DFT results

Within HSE06, Sn<sub>4</sub>Zn<sub>4</sub>Te<sub>3</sub>Se<sub>5</sub> in Cmm2, no. 35 (Cmm2 atomic arrangement with 58% mixed pairs) is found to have a D(E) averaged from about 0.4 eV below to about 0.4 eV above E<sub>F</sub> of 0.087 states/eV per atom.